When the reaction SiHI* → SiI* + H* on Mo(321) is calculated with r2SCAN+rVV10//rev-vdW-DF2 (remark: the same calculation in rev-vdW-DF2 missed its lab check), the activation barrier from the adsorbed reactant is 0.03 eV.
We ran rev-vdW-DF2 on the elementary step CC(O)CHC(C)O* + * → CHC(C)O* + CCO* on Rh(211) (remark: this method missed its lab check) and found that its activation barrier from the adsorbed reactant is 1.38 eV.
We ran r2SCAN+rVV10//rev-vdW-DF2 on CH<sub>3</sub>I(ads) → CH<sub>3</sub>(ads) + I(ads) on Si-terminated NiSi<sub>2</sub>(111) (remark: the same calculation in rev-vdW-DF2 missed its lab check) and found that its activation barrier from the adsorbed reactant is 0.60 eV and its energy of the transition state relative to the gas-phase reactant is 0.20 eV.
We ran rev-vdW-DF2 on on Ru(10-15), the step Ru(cyclo-CH<sub>2</sub>CHCHCHCHCH)(CO)<sub>3</sub>(a) → Ru(CO)<sub>3</sub>(a) + cyclo-CH<sub>2</sub>CHCHCHCHCH(a) (remark: this method missed its lab check) and found that its activation barrier from the adsorbed reactant is 0.35 eV.
When CH<sub>3</sub>CH<sub>2</sub>CH<sub>2</sub>C* → CH<sub>3</sub>CH<sub>2</sub>CHC* + H* on the Si-terminated (10-11) surface of hexagonal MoSi<sub>2</sub> is calculated with r2SCAN+rVV10//rev-vdW-DF2 (remark: the same calculation in rev-vdW-DF2 missed its lab check), the activation barrier from the adsorbed reactant is 0.29 eV.
We ran r2SCAN+rVV10//rev-vdW-DF2 on SiHF<sub>2</sub>_ad → SiF<sub>2</sub>_ad + H_ad on δ-Ni<sub>2</sub>Si (100) (Ni-terminated, axes b < a < c) (remark: the same calculation in rev-vdW-DF2 missed its lab check; the top lies below the separated reactants or products) and found that its activation barrier from the adsorbed reactant is 0.34 eV.
When HCO(ads) → CO(ads) + H(ads) on Si-terminated CoSi<sub>2</sub>(111) is calculated with RPBE//rev-vdW-DF2, the activation barrier from the adsorbed reactant is 0.91 eV.
When the elementary step Ta(NH<sub>3</sub>)Br<sub>4</sub>(ad) → TaBr<sub>4</sub>(ad) + NH<sub>3</sub>(ad) on ε-TaN(10-11) terminated by N atoms is calculated with r2SCAN+rVV10//rev-vdW-DF2 (remark: the same calculation in rev-vdW-DF2 missed its lab check), the activation barrier from the adsorbed reactant is 1.38 eV.
When the elementary step CH<sub>3</sub>NH* → CH<sub>3</sub>* + NH* over silicon-terminated ZrSi<sub>2</sub>(021) indexed with c < a < b is calculated with RPBE//rev-vdW-DF2, the activation barrier from the adsorbed reactant is 2.38 eV.
When the elementary step SiF<sub>3</sub>N(CH<sub>3</sub>)<sub>2</sub>* + * → SiF<sub>2</sub>N(CH<sub>3</sub>)<sub>2</sub>* + F* on C54-TiSi<sub>2</sub>(111) with Si termination is calculated with optB88-vdW//rev-vdW-DF2 (remark: the same calculation in rev-vdW-DF2 missed its lab check; the saddle is mainly another motion than the bond's breaking), the activation barrier from the adsorbed reactant is 0.79 eV and the energy of the transition state relative to the gas-phase reactant is 0.17 eV.
When the reaction Mo((CH3)3CN)(NH3)* → Mo((CH3)3CN)(NH2)* + H* on Mo/N-terminated β-Mo2N(001) is calculated with rev-vdW-DF2 (remark: this method missed its lab check; the program warned about an electronic state), the activation barrier from the adsorbed reactant is 0.27 eV.
We ran r2SCAN+rVV10//rev-vdW-DF2 on the reaction TiNF* → TiN* + F* on N/Ti-terminated TiN(100) (remark: the same calculation in rev-vdW-DF2 missed its lab check) and found that its activation barrier from the adsorbed reactant is 1.86 eV.
We ran optB88-vdW//rev-vdW-DF2 on SiCl<sub>2</sub>I* → SiCl<sub>2</sub>* + I* on Si-terminated TiSi(210) (b < c < a) (remark: the same calculation in rev-vdW-DF2 missed its lab check) and found that its activation barrier from the adsorbed reactant is 0.04 eV.
When the reaction WH2(Cp)* → WH(Cp)* + H* on W(110) is calculated with r2SCAN+rVV10//rev-vdW-DF2 (remark: the same calculation in rev-vdW-DF2 missed its lab check), the activation barrier from the adsorbed reactant is 0.21 eV.
When the PF* → F* + P* step on Si-terminated RhSi(011), a MnP-type structure indexed with b < a < c is calculated with rev-vdW-DF2 (remark: this method missed its lab check), the activation barrier from the adsorbed reactant is 0.39 eV.
When the reaction Ir(acac)3* → Ir(CH3C(O)CC(CH3)O)(acac)2* + H* on Ir(111) precovered with 15.5 Si per nm² (1.61 nm² cell, acac: acetylacetonate) is calculated with r2SCAN+rVV10//rev-vdW-DF2 (remark: the same calculation in rev-vdW-DF2 missed its lab check on clean surfaces' barriers), the activation barrier from the adsorbed reactant is 0.08 eV and the energy of the transition state relative to the gas-phase reactant is -0.71 eV.
We ran RPBE//rev-vdW-DF2 on CH<sub>2</sub>C(O)CHNCH<sub>2</sub>O(ads) → CH<sub>2</sub>NCHC(CH<sub>2</sub>)O(ads) + O(ads) on the Cu(111) surface and found that its activation barrier from the adsorbed reactant is 1.16 eV.
We ran r2SCAN+rVV10//rev-vdW-DF2 on CF<sub>2</sub>C(O)CC(CF<sub>3</sub>)O(ads) → CF<sub>3</sub>C(O)CC(CF)O(ads) + F(ads) on Al-terminated θ-phase CuAl<sub>2</sub>(001) (remark: the same calculation in rev-vdW-DF2 missed its lab check; the surface itself rearranges) and found that its activation barrier from the adsorbed reactant is 0.27 eV.
We ran RPBE//rev-vdW-DF2 on the reaction CH3C* → CH3* + C* on Hf/N-terminated HfN(100) (remark: the program warned about an electronic state) and found that its activation barrier from the adsorbed reactant is 1.40 eV.
When the dissociation of adsorbed CHCHC into adsorbed CHC and CH on the Si-terminated TaSi<sub>2</sub>(10-12) surface is calculated with r2SCAN+rVV10//rev-vdW-DF2 (remark: the same calculation in rev-vdW-DF2 missed its lab check; the surface itself rearranges; a much lower path may exist), the activation barrier from the adsorbed reactant is 1.99 eV.
We ran rev-vdW-DF2 on CH<sub>2</sub>NH* dissociation to CHNH* + H* on the RhAl(110) surface exposing both Al and Rh (remark: this method missed its lab check) and found that its activation barrier from the adsorbed reactant is 0.31 eV and its energy of the transition state relative to the gas-phase reactant is -1.07 eV.
We ran RPBE//rev-vdW-DF2 on the reaction Ni(CH3N(CH3)CHCH(CH3)O)(dmap)* → Ni(dmap)* + CH3N(CH3)CHCH(CH3)O* on Ni/Si-terminated NiSi(111) (dmap: 1-dimethylamino-2-propoxide) (remark: the saddle has no imaginary mode on a rigid slab; the barrier may be too low, as DFT didn't follow the whole path) and found that its activation barrier from the adsorbed reactant is 0.13 eV.
When Al(CH<sub>3</sub>CH(CH<sub>2</sub>)CH<sub>3</sub>)F* → AlF* + CH<sub>3</sub>CH(CH<sub>2</sub>)CH<sub>3</sub>* on the Al-terminated RuAl(100) surface is calculated with r2SCAN+rVV10//rev-vdW-DF2 (remark: the same calculation in rev-vdW-DF2 missed its lab check), the activation barrier from the adsorbed reactant is 1.04 eV.
When the dissociation of adsorbed CCCCC into adsorbed CCC and C2 on the Al-terminated Al<sub>3</sub>Ti(110) surface is calculated with RPBE//rev-vdW-DF2, the activation barrier from the adsorbed reactant is 1.06 eV.
We ran RPBE//rev-vdW-DF2 on the elementary step *CH<sub>3</sub>C(O)<sub>2</sub>CHC(CH<sub>3</sub>)O → *acac + *O over Co(0001) (acac: acetylacetonate) and found that its activation barrier from the adsorbed reactant is 0.11 eV.
When CH<sub>2</sub>NH<sub>2</sub>* dissociation to CH<sub>2</sub>NH* + H* on the IrAl(110) surface exposing both Al and Ir is calculated with r2SCAN+rVV10//rev-vdW-DF2 (remark: the same calculation in rev-vdW-DF2 missed its lab check), the activation barrier from the adsorbed reactant is 1.02 eV.
When the reaction CH3* → CH2* + H* on Al/Ni-terminated NiAl(110) is calculated with rev-vdW-DF2 (remark: this method missed its lab check), the activation barrier from the adsorbed reactant is 0.87 eV.
When the dissociation of adsorbed SiCl<sub>3</sub>N(CH<sub>3</sub>)<sub>2</sub> into adsorbed N(CH<sub>3</sub>)<sub>2</sub> and SiCl<sub>3</sub> on the Si-terminated Mo<sub>5</sub>Si<sub>3</sub>(110) surface is calculated with rev-vdW-DF2 (remark: this method missed its lab check; only an estimate, as no saddle converged; further bonds break past the saddle), the activation barrier from the adsorbed reactant is 0.54 eV and the energy of the transition state relative to the gas-phase reactant is -0.05 eV.